Simulation summary

CuNaSe (space group Pnma, orthorhombic)
functional: r2SCAN meta-GGA
density: 3.69 g/cm³
energy above competing phases: 49 meV/atom
cohesive energy: 3.21 eV/atom

N9Zr8 (space group P-3m1, trigonal)
functional: r2SCAN meta-GGA
volume: 12.4 Å³ per atom

As3Bi4Se (space group Pm, monoclinic)
functional: r2SCAN+rVV10
energy of formation: -0.07 eV per atom

Ni3Pt2Rh (space group P2/m, monoclinic)
functional: r2SCAN meta-GGA
bulk modulus: 225 GPa

Hf2SeSi3 (space group Cmcm, orthorhombic)
functional: r2SCAN meta-GGA
energy of formation: -0.83 eV per atom

CPtV2 (space group P63/mmc, hexagonal)
functional: r2SCAN meta-GGA
energy of formation: -0.64 eV per atom

Ba7CaFe16N32Sr16 (space group P1, triclinic)
functional: r2SCAN meta-GGA
energy of formation: -0.67 eV per atom

AlO4V2 (space group P21/m, monoclinic)
functional: r2SCAN meta-GGA
mean surface energy of the equilibrium shape: 1.22 J/m²
share of the equilibrium shape on its main form of face: 50 %
flatness of the equilibrium shape: 1.42
elongation of the equilibrium shape: 1.06
formation energy of a 5 nm particle: -2.650 eV per atom

Ag2O7V2 (space group C2/c, monoclinic)
functional: r2SCAN+U
energy of formation: -1.54 eV per atom

Ag2In2S6Si (space group Cc, monoclinic)
functional: HSE06 hybrid DFT
computed least direct gap: 2.09 eV
computed band gap with spin-orbit coupling: 2.09 eV
lab value: band gap 2.41 eV (monoclinic), band gap 2.0 eV (monoclinic)

Y4Ga3Te (space group Cmcm)
functional: r2SCAN meta-GGA
remark: the magnetic order is undecided
largest atomic moment: 0.12 μB
magnetisation: 0.05 T
size of the spin polarisation at Fermi level: 16 %

AgAlBeTe4Zn (space group Pc, monoclinic)
functional: r2SCAN+rVV10
volume: 27.6 Å³ per atom

Co3Pt (space group Pm-3m, cubic)
functional: r2SCAN meta-GGA
net moment: 1.59 μB per atom

Hg3S2Te (space group Cc, monoclinic)
functional: r2SCAN+rVV10
bulk modulus: 54 GPa

CoSn (space group P6/mmm), (11-20) surface
functional: r2SCAN meta-GGA
surface energy: 1.30 J/m²

YCu2ScS4 (space group P2/m)
functional: an optimally tuned hybrid (PBE-based, with a spin-orbit correction)
computed excess of the least direct gap over the band gap, by the optimally tuned hybrid: 0.35 eV